Calculated properties

## (110)-oriented Ag₂F₈PdSn surface (P1̄), outermost layer F, subsurface F and F
r2SCAN meta-GGA results
average surface stress (f_xx + f_yy)/2 (positive in tension): 0.5 N/m

## (131)-oriented CuGe₂La surface (Cmcm), outermost layer Cu, subsurface Ge
r2SCAN meta-GGA results
average surface stress (f_xx + f_yy)/2 (positive in tension): 1.6 N/m

## (101)-oriented Ca₅MgZn₂ surface (I4/mcm), outermost layer half a plane of Ca, subsurface Ca and Zn
r2SCAN meta-GGA results
average surface stress (f_xx + f_yy)/2 (positive in tension): 0.2 N/m

## (112)-oriented BiFS₂Sr surface (P4/nmm), outermost layer S (out of SrS), subsurface Bi, half a plane of F, S, Sr (out of SrS) and SrS
r2SCAN+rVV10 results
average surface stress (f_xx + f_yy)/2 (positive in tension): 0.2 N/m